[PBEsol+D3] tetragonal CaCsP (P4/nmm), at 4 gigapascals: computed E_g = 1.4 eV
[SCAN0] monoclinic YSeO₃F (P2₁/m), under uniaxial strain of +0.75% in the [100] direction: computed E_g = 6.4 eV
[SCAN+rVV10] tetragonal Ba₂TeH₂ (I4/mmm): computed E_g = 2.0 eV
[HSE06 hybrid DFT] rock-salt MgSe (Fm-3m): computed E_g = 2.6 eV [experiment: MgSe (zincblende, F-43m): band gap 4.0 eV]
[PBEsol+DMFT] orthorhombic CuBiO₄ (Cmmm), (001) plane strained biaxially by +1%: computed E_g = 0.0 eV
[HSE06 hybrid DFT] ZrTaHf2 (Fm-3m): computed E_g = 0.0 eV
[DFT (PBEsol)] tetragonal Sn₂HgNiY (I4̄m2): computed E_g = 0.0 eV
[HSEsol] ZnTe (F-43m), +6.75% shear strain between [001] and [110]: computed E_g = 1.8 eV [experiment: unstrained ZnTe (F-43m): band gap 2.3 eV (bulk)]
[HSE06 hybrid DFT] orthorhombic AlGaYAs₃ (C222₁), at the lattice parameters of InGaAlAs₃: computed E_g = 1.7 eV
[SCAN0] tetragonal Na₄K₃RbS₄ (I4mm), +1.8% shear deformation between [100] and [001]: computed E_g = 4.5 eV
[optB86b-vdW] Y5InN6 (P2/m): computed E_g = 0.6 eV
[r2SCAN meta-GGA] monoclinic HgCdS₂ (Cm), at the lattice parameters of MgHgS₂: computed E_g = 0.7 eV
[AM05] monoclinic Cd₅ZnMgO₇ (Cm) (remark: doubtful: the gap is so narrow that the bands may be crossed or inverted): computed E_g = 0.1 eV
[HSE06 hybrid DFT] monoclinic Bi₂HfCa (C2/m): computed E_g = 0.0 eV
[HSE06 hybrid DFT] tetragonal ScZrSb (P4/nmm): computed E_g = 0.0 eV
[GW (G0W0@r2SCAN)] trigonal SnTi₂Sr₃O₉ (P3̄m1), under uniaxial strain of -3.6% in the [112̄0] direction: computed E_g = 4.3 eV